Calculated properties

Task: estimate the r2SCAN+rVV10 result for RhAl3 (P63/mmc).
Answer: density of states within about 0.2 eV of the Fermi level 0.172 states/eV per atom

Q: What does GGA-PBEsol give for a Co3 Si1(3 1 1) slab (Pm-3m) (10.4 Å film)?
A: The density of states within about 0.2 eV of the Fermi level is 1.337 states/eV per atom, the spin polarisation near the Fermi level is -26.63 % and the largest spin moment on one atom is 1.412 μB.

Task: estimate the GGA-PBEsol result for Al1 Pt5 (C2/m).
Answer: density of states within about 0.2 eV of the Fermi level 0.810 states/eV per atom

Task: estimate the DFT-LDA result for the (001) surface of Au6Ag5Cu (Immm) (6.1 Å film) (remark: doubtful).
Answer: density of states within about 0.2 eV of the Fermi level 0.347 states/eV per atom

Task: estimate the r²SCAN result for a Ge1 Pt8(1 0 0) slab (I4/mmm) (16.5 Å film).
Answer: density of states within about 0.2 eV of the Fermi level 0.981 states/eV per atom

Task: estimate the r2SCAN+SOC result for a Mo1 Pd1 Ti1 Zr1(1 1 0) slab (F-43m) (9.1 Å film).
Answer: density of states within about 0.2 eV of the Fermi level 0.767 states/eV per atom

Task: estimate the r²SCAN result for an Al2 La3 Sn2(0 1 0) slab (Immm) (4.6 Å film).
Answer: density of states within about 0.2 eV of the Fermi level 0.896 states/eV per atom

Q: What does rMS-RPBEl give for VIr3In2 (P4/mmm)?
A: The density of states within about 0.2 eV of the Fermi level is 0.670 states/eV per atom.